{"compound": "Ta4NiB", "space_group": "P4/nbm", "system": "(332) surface, no spin", "method": "DFT-r2SCAN", "electron work function [eV]": 4.39}
{"compound": "Sc3AgN", "space_group": "C2/c", "system": "(10-1) surface", "method": "DFT-r2SCAN", "electron work function [eV]": 2.82}
{"compound": "Sr₂Ca₂In₂N (100)", "space_group": "I4₁/amd, tetragonal", "method": "DFT-r2SCAN", "electron work function [eV]": 2.95}
{"compound": "HfTi3N", "space_group": "C2/m", "system": "(001) surface", "method": "DFT-r2SCAN", "electron work function [eV]": 3.94}